* barium bismuth indium selenide Ba2BiInSe5 [Cmc21]: r2SCAN+rVV10 main component Vzz of the EFG tensor at Bi -19.9 ×10²¹ V/m², ηQ(Bi) 0.02, absolute value of the nuclear quadrupole coupling constant of bismuth 203 MHz, highest ν_NQR(Bi) 33.8 MHz, main component Vzz of the EFG tensor at In 7.05 ×10²¹ V/m², ηQ(In) 0.86
* G-phase Co16Sc6Si7: DFT-r2SCAN mean Bader charge on scandium atoms 1.53 e, mean Bader charge on cobalt atoms -0.50 e, mean Bader charge on silicon atoms -0.17 e
* hafnium zirconium carbide Hf4ZrC5 [I4/m]: DFT-r2SCAN interband imaginary permittivity ε″ at 3 eV 10, interband imaginary permittivity ε″ at 5 eV 8.8
* copper palladium telluride CuPd5Te8 [F-43m]: r2SCAN+rVV10 Cu–Te nearest-neighbor distance 2.55 angstrom, Pd–Te nearest-neighbor distance 2.60 angstrom